| Formula | Symmetry | Theory | Result |
|---|---|---|---|
| Ti3GaC2 MAX phase | - | r²SCAN | λ × mean-squared phonon energy from r2SCAN (SOC correction included, if any) 376 meV²; logarithmic average phonon frequency ω_log in r2SCAN, including any spin-orbit correction 25.7 meV |
| Cu | Fm-3m | r²SCAN | λ × mean-squared phonon energy from r2SCAN (SOC correction included, if any) 55 meV²; logarithmic average phonon frequency ω_log in r2SCAN, including any spin-orbit correction 18.7 meV |
| MgSn2Sb2 | Cmc21 | Eliashberg theory (on r2SCAN's linear response, with PBEsol's spin-orbit correction) | λ × mean-squared phonon energy from r2SCAN (SOC correction included, if any) 46 meV²; logarithmic average phonon frequency ω_log 5.9 meV |
| PtTe | R-3m | Eliashberg theory (on r2SCAN's linear response, with PBEsol's spin-orbit correction) | λ × mean-squared phonon energy from r2SCAN (SOC correction included, if any) 65 meV²; logarithmic average phonon frequency ω_log in r2SCAN, including any spin-orbit correction 9.5 meV |